According to r2SCAN+rVV10, TiTaNbAl9 (Cm) (remark: doubtful: it includes the strain energy of another functional's geometry) has a ΔE_mix vs. C2/m TiNb2Al9 and C2/m TiTa2Al9 of -0.333 meV atom⁻¹.